Compound  Symmetry  System  Functional  Theoretical smallest direct gap [eV]
Na6Si3OS8  #14  on the r2SCAN structure  LC-ωPBE  9.85
SrN2O6  #205  -  PBE0  6.77